Computed values

At the DFT (PBEsol) level, CuMn2AsSe4 (Cm) (+1% biaxial strain in the (001) plane) shows an a-axis lattice constant of 14.03 Å, a b lattice parameter of 4.071 Å, a unit-cell parameter c of 6.387 Å, a mass per unit volume of 5.163 g/cm3, an average nearest-neighbor distance of 2.408 Å and a smallest first-neighbour distance of manganese of 2.412 Å.
At the DFT (PBEsol) level, ordered ZnS0.5Se0.5 (P3m1, No. 156) shows an a-axis lattice constant of 3.881 Å, a unit-cell parameter c of 6.380 Å, a mass per unit volume of 4.825 g/cm3, an average nearest-neighbor distance of 2.352 Å, a smallest first-neighbour distance of zinc of 2.321 Å and a longest Zn bond length in the first coordination shell of 2.446 Å.
According to DFT (PBEsol), TiVO4 (P-421m) (+1.5% biaxial strain in the (001) plane) has an a-axis lattice constant of 4.630 Å, a unit-cell parameter c of 5.714 Å, a mass per unit volume of 4.415 g/cm3, an average nearest-neighbor distance of 1.898 Å, a smallest first-neighbour distance of oxygen of 1.875 Å and a longest O bond length in the first coordination shell of 1.993 Å.
At the DFT (r2SCAN) level, HfZr3Ti2N6 (Amm2, No. 38) (-1.5% biaxial strain in the (001) plane) shows an a-axis lattice constant of 4.417 Å, a b lattice parameter of 4.416 Å, a unit-cell parameter c of 13.56 Å, a mass per unit volume of 7.934 g/cm3, an average nearest-neighbor distance of 2.182 Å and a smallest first-neighbour distance of nitrogen of 2.128 Å.
At the DFT (PBEsol) level, AgLiSb2F12 (R-3m, No. 166) (at 5 GPa) shows an a-axis lattice constant of 5.393 Å, a unit-cell parameter c of 29.50 Å, a mass per unit volume of 3.931 g/cm3, an average nearest-neighbor distance of 1.918 Å, a smallest first-neighbour distance of fluorine of 1.890 Å and a longest F bond length in the first coordination shell of 1.907 Å.
At the r2SCAN+D3(BJ) level, bismuth bromide (P6322, No. 182) shows an a-axis lattice constant of 6.929 Å, a unit-cell parameter c of 6.455 Å, a mass per unit volume of 5.551 g/cm3, an average nearest-neighbor distance of 2.870 Å, a smallest first-neighbour distance of bismuth of 2.870 Å and a longest Bi bond length in the first coordination shell of 2.870 Å. Experiment gives BiBr3 (P21/c) a density of 5720 kg/m³ (298 K).
According to PBE+U, Ca3Fe2TiO8 (P21, No. 4) has an a-axis lattice constant of 5.557 Å, a b lattice parameter of 5.520 Å, a unit-cell parameter c of 11.27 Å and a β (conventional cell) of 90.00 °.
According to PBE+D3(BJ), ordered W0.25Mo0.75S2 (Pmm2, No. 25) (+2% biaxial strain in the (010) plane) has an a-axis lattice constant of 3.214 Å, a b lattice parameter of 12.01 Å, a unit-cell parameter c of 5.567 Å, a mass per unit volume of 5.629 g/cm3, an average nearest-neighbor distance of 2.414 Å and a smallest first-neighbour distance of tungsten of 2.411 Å.
At the DFT (PBE) level, Sc3V3Tl2C2 (P-4m2, No. 115) (+1% biaxial strain in the (110) plane) shows an a-axis lattice constant of 4.353 Å, a unit-cell parameter c of 8.658 Å, a mass per unit volume of 7.293 g/cm3, an average nearest-neighbor distance of 2.318 Å, a smallest first-neighbour distance of scandium of 2.177 Å and a longest Sc bond length in the first coordination shell of 2.274 Å.
According to DFT (PBEsol), GaP (Pa-3) has an a-axis lattice constant of 6.647 Å, a mass per unit volume of 4.556 g/cm3, an average nearest-neighbor distance of 2.324 Å and a minimum distance from Ga to any other atom of 2.324 Å. In the lab, GaP (cubic -43m, F-43m) shows a density of 4130 kg/m³.
According to DFT (PBEsol), ScGaN2 (P3m1) (+4.5% biaxial strain in the (11-20) plane) has an a-axis lattice constant of 3.447 Å, a unit-cell parameter c of 5.470 Å, a mass per unit volume of 4.385 g/cm3, an average nearest-neighbor distance of 2.013 Å, a smallest first-neighbour distance of gallium of 1.986 Å and a longest Ga bond length in the first coordination shell of 2.100 Å.
According to DFT (PBE), GaAlSe3 (C2/m, No. 12) has an a-axis lattice constant of 16.45 Å, a b lattice parameter of 3.853 Å, a unit-cell parameter c of 7.461 Å, a mass per unit volume of 4.807 g/cm3, an average nearest-neighbor distance of 2.467 Å and a β (conventional cell) of 102.8 °.